At the rSCAN level, monoclinic La₃YB₄S₁₂ in #6 (remark: doubtful: it includes the strain energy of another functional's geometry) shows a formation energy per atom of -1.3 eV/atom.
According to DFT-PBEsol, orthorhombic MoAu in #67 has a formation energy per atom of 0.1 eV/atom.
At the DFT-r2SCAN level, monoclinic MgSiSb₂ in #8 shows a formation energy per atom of -0.1 eV/atom.
According to PET-OMAD-S (machine-learned potential), YPd2Si2 in I4/mmm has a formation energy per atom of -1.0 eV/atom.